Calculated properties

reaction Cu(hfac)(cod)* → Cu(cod)* + hfac* on Al-terminated θ-CuAl2(001) precovered with 13.7 H per nm², 1.83 nm² cell, cod: 1,5-cyclooctadiene, hfac: hexafluoroacetylacetonate by harmonic transition-state theory on rev-vdW-DF2 (remark: this method missed its lab check on clean surfaces' barriers; the barrier may be too high, as the path starts above the reactants' lowest state; the saddle has no imaginary mode on a rigid slab; the surface itself rearranges; the layer rearranges into a higher form than its reference, and a lower one may exist; may include a further rebuilding of the surface; any barrier to entering the layer is left out; may be too fast, as any rise to the separated fragments isn't counted) -> log10(s_r) at 300 °C, with s_r the reactive sticking coefficient without blocking by the layer 0.0
dissociation of adsorbed SiHCl3 into adsorbed SiCl3 and H on Co/Si-terminated CoSi(100) with 8.5 preadsorbed Cl atoms per nm², surface cell area 1.17 nm² by harmonic transition-state theory on rev-vdW-DF2 (remark: this method missed its lab check on clean surfaces' barriers; the layer rearranges into a higher form than its reference, and a lower one may exist; any barrier to entering the layer is left out; may be too fast, as any rise to the separated fragments isn't counted) -> log10(s_r) at 300 °C, with s_r the reactive sticking coefficient without blocking by the layer -17.7
reaction Rh(acac)(cod)* → Rh(CH3C(O)CHC(CH2)O)(cod)* + H* on Rh(211) precovered with 11.2 B per nm², 1.78 nm² cell, acac: acetylacetonate, cod: 1,5-cyclooctadiene by harmonic transition-state theory on RPBE//rev-vdW-DF2 (remark: the surface itself rearranges; may be too fast, as any rise to the separated fragments isn't counted) -> log10 of the reactive sticking probability at 300 °C -13.3
the reaction Ru(acac)2(CO)2* → Ru(acac)2(CO)* + CO* on Ru(0001) precovered with 12.6 Si per nm², 1.59 nm² cell, acac: acetylacetonate by harmonic transition-state theory on RPBE//rev-vdW-DF2 (remark: the layer has a lower arrangement that the search missed; the search may have missed a lower arrangement of the layer; DFT didn't follow the whole path; may be too fast, as any rise to the separated fragments isn't counted) -> log10 of the reactive sticking probability at 300 °C -27.1
reaction MoH2Cp2* → MoH2(cyclo[CCHCHCHCH])(Cp)* + H* on Mo(110) precovered with 6.8 O per nm², surface cell area 1.75 nm² by harmonic transition-state theory on optB88-vdW//rev-vdW-DF2 (remark: the same calculation in rev-vdW-DF2 missed its lab check on clean surfaces' barriers; may be too fast, as any rise to the separated fragments isn't counted) -> log10(s_r) at 300 °C, with s_r the reactive sticking coefficient without blocking by the layer 0.0
dissociation of Ir(acac)(CO)2* into Ir(CO)2* and acac* on Ir(211) holding 4.4 Al adatoms per nm², 1.82 nm² cell, acac: acetylacetonate by harmonic transition-state theory on optB88-vdW//rev-vdW-DF2 (remark: the same calculation in rev-vdW-DF2 missed its lab check on clean surfaces' barriers; no saddle, as the path falls straight to the products; may be too fast, as any rise to the separated fragments isn't counted) -> log10 of the reactive sticking probability at 300 °C 0.0
the reaction SiH3N(CH3)2* → SiH2N(CH3)2* + H* on Si-terminated tetragonal WSi2(112) precovered with 4.0 N(CH3)2 per nm², 1.24 nm² cell by harmonic transition-state theory on RPBE//rev-vdW-DF2 (remark: may be too fast, as any rise to the separated fragments isn't counted) -> log10(s_r) at 300 °C, with s_r the reactive sticking coefficient without blocking by the layer -26.6
H elimination from adsorbed SiH3CH3 to adsorbed SiH2CH3 on Si-terminated PtSi(011) (lattice axes b < a < c) carrying 17.7 Pt/nm², surface cell area 1.58 nm² by harmonic transition-state theory on optB88-vdW//rev-vdW-DF2 (remark: the same calculation in rev-vdW-DF2 missed its lab check on clean surfaces' barriers; no saddle was found on the path) -> log10 of the reactive sticking probability at 300 °C 0.0